r²SCAN gives BaCa6O17P4(01-12) surface in R-3m (half a plane of BaO termination above 2 O) a surface relaxation Δz of the outer Ba atoms (relative to the slab center, outward positive) of -0.43 Å and a surface relaxation Δz of the outer O atoms (relative to the slab center, outward positive) of -0.57 Å.
r²SCAN gives the (112) face of calcium nickel zinc phosphide Ca2Ni4ZnP3 in P-4m2 (NiP termination above Ca2Ni2ZnP) a surface relaxation Δz of the outer Ni atoms (relative to the slab center, outward positive) of -0.28 Å and a surface relaxation Δz of the outer P atoms (relative to the slab center, outward positive) of -0.21 Å.
r2SCAN+rVV10 predicts that the (20-1) surface of 1T'-TaTe2 in C2/m (ending in Te over Te and Te) has a surface relaxation Δz of the outer Te atoms (relative to the slab center, outward positive) of -0.01 Å.
r²SCAN gives the (001) surface of Sc2Rh5P2 in P4/mmm (ending in half a plane of Sc over P) a surface relaxation Δz of the outer Sc atoms (relative to the slab center, outward positive) of -0.53 Å.
r²SCAN predicts that the (100) face of lanthanum rhodium phosphide LaRh2P2 in P4/nmm (LaRh2P2 termination above LaRh2P2) has a surface relaxation Δz of the outer La atoms (relative to the slab center, outward positive) of 0.00 Å.
r2SCAN+rVV10 gives SbAs3Se6(10-2) surface in P2_1/m (Se termination above Sb) a surface relaxation Δz of the outer Se atoms (relative to the slab center, outward positive) of 0.03 Å.
r²SCAN predicts that intermetallic Y5ScMg4(101) surface in P4/mmm (YMg termination above YMg and YSc) has a surface relaxation Δz of the outer Y atoms (relative to the slab center, outward positive) of -0.15 Å and a surface relaxation Δz of the outer Mg atoms (relative to the slab center, outward positive) of -0.11 Å.
r²SCAN gives CsCl-type AuY(111) surface (half a plane of Au termination above Y) a surface relaxation Δz of the outer Au atoms (relative to the slab center, outward positive) of -0.40 Å.
r²SCAN gives HfGe2O6(11-1) surface in C2/c (O termination above Ge) a surface relaxation Δz of the outer O atoms (relative to the slab center, outward positive) of -0.12 Å.
r2SCAN+rVV10 gives the (1110) face of magnesium cadmium zinc telluride Mg2CdZn2Te5 in I-4m2 (Mg2CdZn2Te5 termination above Mg2CdZn2Te5) a surface relaxation Δz of the outer Te atoms (relative to the slab center, outward positive) of 0.19 Å, a surface relaxation Δz of the outer Mg atoms (relative to the slab center, outward positive) of -0.48 Å, a surface relaxation Δz of the outer Zn atoms (relative to the slab center, outward positive) of -0.60 Å and a surface relaxation Δz of the outer Cd atoms (relative to the slab center, outward positive) of -0.54 Å.
r²SCAN gives the (103) face of strontium tungsten nitride Sr3W2N6 in I4/mmm (Sr termination above 2 N) a surface relaxation Δz of the outer Sr atoms (relative to the slab center, outward positive) of -0.16 Å.
r²SCAN gives the (100) surface of La5Cu5O13 in P4/m (ending in half a plane of La over CuO) a surface relaxation Δz of the outer La atoms (relative to the slab center, outward positive) of -0.45 Å.